rutile (TiO2), (100) slab, 11.6 Å film
functional: DFT (LDA)
remark: doubtful: it includes the strain energy of another functional's geometry
surface energy: 1.06 J/m2
measured: TiO2 (rutile, P42/mnm): mean surface energy 2.2 J/m² (anhydrous surface)

GeSiO4 [C2221], (110) surface, 10.2 Å film
functional: HSE06@PBE
theoretical Eg: 5.81 eV

GeSb2Se4 [R-3m]
functional: DFT-PBE
formation energy from the elements: -0.02 eV per atom

Al2SbBi [Pm]
functional: DFT-PBEsol
a-axis lattice constant: 7.654 Å
b-axis length: 4.429 Å
lattice constant c: 10.83 Å

FeSe [P4/nmm], 2D sheet, 2 layers
functional: rev-vdW-DF2
remark: doubtful
average DOS within approximately ±0.2 eV of the Fermi level: 0.737 states/eV per atom

YGe2SbTe5 [P3m1]
functional: rev-vdW-DF2
formation energy from the elements: -0.47 eV per atom

Re3N [P-6m2], (11-20) surface, 7.0 Å film
functional: rev-vdW-DF2
E_vac − EF: 5.06 eV

GeBiSbSe4, As on the Se site (next to 3 Bi and 3 Sb) in a sheet, 1 in 16
functional: DFT-PBE
remark: doubtful: the moment doesn't fit the electron count, so bands are partly filled on this k-mesh
net spin magnetisation per cell: 0.588 μ_B
maximum site-projected spin moment: 0.061 μ_B

SnGe2N4 [P2_1/m], neutral Sn vacancy, 28-atom cell
functional: DFT-HSE06
theoretical largest gap near EF: 1.417 eV
theoretical E_LUMO − E_HOMO: 1.417 eV
net spin magnetisation per cell: 4 μ_B
maximum site-projected spin moment: 0.651 μ_B

ordered Ga0.25Al0.75Sb [Pm]
functional: DFT-r2SCAN
G_VRH: 32.37 GPa
E_Hill: 81.27 GPa
isotropic Poisson ratio (VRH): 0.255
HV (empirical estimate): 4.888 GPa
polycrystalline longitudinal sound velocity: 4.675 km/s
polycrystalline shear wave velocity: 2.681 km/s

thortveitite-type In2Si2O7, (110) slab, 10.4 Å film
functional: DFT-PBEsol
surface energy: 0.91 J/m2

BiSbSeTe2 [R3m], Sn on the Sb site, 14.3% Sn
functional: PBE+D3(BJ)
a-axis lattice constant: 4.241 Å
lattice constant c: 29.45 Å
average nearest-neighbor distance at the 6-coordinate dopant site: 3.094 Å
change in average atomic volume: -0.092 %

Rb2SnF6 [P-3m1], K substituting for Rb, 1 in 6
functional: DFT-r2SCAN
a-axis lattice constant: 6.013 Å
average nearest-neighbor distance at the 12-coordinate dopant site: 2.990 Å
change in average atomic volume: -1.501 %

ordered LaGa0.5Al0.5O3 [R-3]
functional: MACE-MPA-0 (machine-learned potential)
cell volume per atom: 11.6 Å^3/atom

LiI [Fm-3m]
functional: DFT-PBEsol
max. Γ phonon freq. (computed cell): 171.1 cm^-1

CdZn5O6 [P3m1], Ag substituting for Zn (site 2 of 5), 1 in 20
functional: DFT-HSE06
theoretical largest gap near EF: 1.231 eV
theoretical E_LUMO − E_HOMO: 0.000 eV
maximum site-projected spin moment: 0.268 μ_B

beta-TaNO, (001) slab, 5.2 Å film
functional: DFT-PBE
surface energy: 1.33 J/m2

ordered Cs0.5Rb0.5O3Cl [R3m], Te on the Cl site (site 2 of 2), 1 in 6
functional: PBE+D3
theoretical largest gap near EF: 3.924 eV
theoretical E_LUMO − E_HOMO: 0.768 eV

SnGeSi10 [Cm]
functional: DFT-r2SCAN
a-axis lattice constant: 6.795 Å
b-axis length: 11.76 Å
lattice constant c: 6.795 Å

Cu2NF [P-4m2], O on the F site, 12.5% O
functional: DFT-r2SCAN
a-axis lattice constant: 2.885 Å
lattice constant c: 5.486 Å
average nearest-neighbor distance at the 4-coordinate dopant site: 1.978 Å
change in average atomic volume: -1.614 %

GeHf2O6 [C222]
functional: DFT-PBEsol
average electron effective mass: 0.65 m0

cristobalite-type BPO4 [I-4], neutral P interstitial, 30-atom cell
functional: DFT-r2SCAN
net spin magnetisation per cell: 1 μ_B
maximum site-projected spin moment: 0.373 μ_B

SrCaSn [Pnma]
functional: HSE06@PBE
theoretical smallest direct gap: 0.595 eV

ordered Sn0.5Ge0.5 [P6_3/mmc], (11-20) slab, 4.1 Å film
functional: DFT (LDA)
remark: doubtful: it includes the strain energy of another functional's geometry
surface energy: 0.63 J/m2